According to BEEF-vdW, Ba3SiO (Imma) has a heat of formation of -1.28 eV/atom.
According to hybrid DFT (HSE06), PtGaSi (P4/nmm) (remark: doubtful: it includes the strain energy of another functional's geometry) has a heat of formation of -0.64 eV/atom.
According to HSE06+D3(BJ), Ga2Al2Te5Se (Cm) has a heat of formation of -0.48 eV/atom.
At the r2SCAN+D4 level, Cs4HCl2Br (P2/m) shows a heat of formation of -1.73 eV/atom.
At the DFT (r2SCAN) level, Cu2CdGeS4 (I-42m) shows a heat of formation of -0.54 eV/atom.
At the MACE-MPA-0 (machine-learned potential) level, TiCoPtCu (F-43m) shows a heat of formation of -0.41 eV/atom.
At the r2SCAN+SOC level, Ti2TaC3 (Immm) shows a heat of formation of -1.01 eV/atom.
At the DFT (r2SCAN) level, VMoPd (P4/nmm) shows a heat of formation of -0.16 eV/atom.
At the DFT (r2SCAN) level, In4GaN3As2 (R3m) shows a heat of formation of 0.07 eV/atom.
According to r2SCAN+rVV10, RhCu3Al4 (P4/mmm) has a heat of formation of -0.44 eV/atom.
At the DFT (PBEsol) level, Ca2Mg4Te3S3 (C2/m) shows a heat of formation of -1.32 eV/atom.
According to DFT (r2SCAN), Sr2RhZn (R3m) has a heat of formation of -0.38 eV/atom.